Calculated properties

| formula | space group | functional | result |
|---|---|---|---|
| Sc5Ni4Au | P4/mmm | r2SCAN | small-sphere absorption in water over the 400–700 nm range 21 μm²/μm³; small-sphere absorption in water over the 700–1350 nm range 9.3 μm²/μm³ |
| BaNiCuAl5 | Imm2 | r2SCAN | color coordinate L* 80; CIELAB a* -1; yellowness (b*) -1; CIE 1976 a,b chroma 1 |
| RbFe(SO4)2 | P-3 | r²SCAN+U | conduction-band effective mass 11.00 mₑ |
| Ca4MgAg | P4/mmm | r2SCAN | bulk modulus B 25 GPa |